With r2SCAN, we obtain for takedaite (tricalcium borate) a crystal density of 3.12 g/cc, a formation energy with respect to competing phases of -52 meV atom⁻¹ and an E_coh of 6.39 eV/atom. Measurements on it find a density of 3.1 g/cm³ (takedaite, measured specific gravity).
With r2SCAN+rVV10, we obtain for Ag₂In₂SeS₃ (No. 5) a crystal density of 5.15 g/cc, a formation energy with respect to competing phases of 5 meV atom⁻¹ and an E_coh of 3.47 eV/atom.
With r2SCAN, we obtain for TaOsP (No. 216) a crystal density of 14.15 g/cc, an E_coh of 6.50 eV/atom and a D(E_F) of 0.664 per eV per atom.
With r2SCAN, we obtain for LiWOsGa (No. 216) a crystal density of 13.59 g/cc, a formation energy with respect to competing phases of 16 meV atom⁻¹, an E_coh of 5.31 eV/atom and a D(E_F) of 0.03 per eV per atom.